[r²SCAN+rVV10] PH3/Ni(100), clean surface, not dissociated, surface concentration 1.04E14 cm-2 (remark: at best metastable, as a reacted form is lower in r2SCAN+rVV10): q_ads (Bader, net) = 0.13 e, adsorption-induced work function change = -0.65 eV, absolute Hirshfeld spin moment of the adsorbate = 0.04 Bohr magnetons
[PBE0-D3(BJ)//ωB97X-D3(BJ)] the gas-phase protolysis Mo(OH)3Cl2 + H2O → Mo(OH)4Cl + HCl (remark: the same calculation in ωB97M-V missed its lab check on activation energies; the saddle lies below the separated products): activation enthalpy at 298 K relative to the separated reactants on the doublet surface = 11.9 kJ/mol